We ran HSE06 on Ba3Ge2P4 (C2/c) and found that its theoretical minimum direct band gap is 1.43 eV and its theoretical fundamental gap including spin–orbit effects is 1.14 eV.
When Fr2Rh3Se4 (Fmmm) is calculated with HSE06, the theoretical minimum direct band gap is 1.59 eV.
We ran HSE06 on CoGe(BO3)2 (#148) and found that its theoretical minimum direct band gap is 4.96 eV.
When SrIrVO6 (C2) is calculated with HSE06, the theoretical minimum direct band gap is 1.88 eV.
When Sc(OH)2Cl (#11) is calculated with HSE06, the theoretical minimum direct band gap is 5.11 eV and the theoretical fundamental gap including spin–orbit effects is 5.10 eV.
When C15H10BrFO2S (#2) is calculated with HSE06, the theoretical minimum direct band gap is 3.51 eV and the theoretical fundamental gap including spin–orbit effects is 3.45 eV.
We ran r2SCAN on silver(III) fluoride (#62) and found that its theoretical minimum direct band gap is 0.80 eV.
We ran r2SCAN+U+rVV10 on Na6VI8 (Fm-3m) and found that its theoretical minimum direct band gap is 3.04 eV and its theoretical fundamental gap including spin–orbit effects is 3.01 eV.
We ran HSE06 on AgTeO4 (P2/m) and found that its theoretical minimum direct band gap is 1.92 eV and its theoretical fundamental gap including spin–orbit effects is 1.87 eV.
We ran HSE06 on CsLiYBr5 (#15) and found that its theoretical minimum direct band gap is 5.22 eV, its theoretical fundamental gap including spin–orbit effects is 5.06 eV and its theoretical minimum vertical band gap in the presence of SOC is 5.06 eV.
When ZnSb2O(PO4)2 (#19) is calculated with HSE06, the theoretical minimum direct band gap is 5.09 eV, the theoretical fundamental gap including spin–orbit effects is 5.04 eV and the theoretical minimum vertical band gap in the presence of SOC is 5.04 eV.
When Bi2AuPuO8 (#2) is calculated with HSE06, the theoretical minimum direct band gap is 2.30 eV.
We ran HSE06 on C4H17N2O12P3Zn2 (#7) and found that its theoretical minimum direct band gap is 6.72 eV and its theoretical fundamental gap including spin–orbit effects is 6.66 eV.
We ran HSE06 on LaCu2CmO4 (#164) and found that its theoretical minimum direct band gap is 3.85 eV and its theoretical fundamental gap including spin–orbit effects is 3.64 eV.
We ran HSE06 on VOF (Pnma) and found that its theoretical minimum direct band gap is 3.05 eV.
When Sr2CePuN4 (#10) is calculated with HSE06, the theoretical minimum direct band gap is 1.35 eV.